Calculated properties

compound & symmetry & theory & remark & energy of formation [eV per atom] \\
\hline
PbSc2 & P63/mmc & MACE-MPA-0 (machine-learned potential) & - & -0.4 \\
Au2PdSn & R3m & PET-OMAD-S (machine-learned potential) & - & -0.1 \\
Zn3S2Se & P31m & DFT (PBEsol) & - & -0.8 \\
Ni3Sc2Y & P4/mmm & r2SCAN-L & doubtful: it includes the strain energy of another functional's geometry & -0.4 \\
MgO6Sc2Si & R-3 & SCAN+rVV10 & - & -3.4 \\
F2GeSr2Te2 & P-4m2 & PBEsol+SOC & - & -2.1 \\
Ti4Ta4CrMo & P-1 & MACE-MPA-0 (machine-learned potential) & - & 0.0 \\
Na2InSbI6 & R3 & PET-OMAD-S (machine-learned potential) & - & -0.8 \\
Sc2GeO & P63/mmc & DFT-LDA & - & -2.1 \\
Au5Co & Cmmm & vdW-DF2 & not the ground state & 0.1 \\
MoVZr2 & R-3m & HSE06 hybrid DFT & - & -0.1 \\
AuN2SiTi4 & P-6m2 & mBEEF & - & -1.2 \\
Hg2PbTe4Zn & Pmm2 & optB88-vdW & - & -0.2 \\
SrYAuSTe2 & Cmcm & MS2 & doubtful: it includes the strain energy of another functional's geometry & -1.4 \\
Hf4GaPC2 & P-6m2 & HSE06 hybrid DFT & - & -1.0 \\
Ag2CuPt5 & I4/mmm & HSE06 hybrid DFT & doubtful: it includes the strain energy of another functional's geometry & -0.1 \\